Pd2AuSn4 (space group R-3m) by DFT-PBEsol → incompressibility 98 GPa
SrCo2Al9 (space group P6/mmm), Zn substituting for Co, 1 in 4 by DFT (r2SCAN) → near-Fermi-level density of states (DOS, window half-width ≈ 0.4 eV) 0.275 states/eV per atom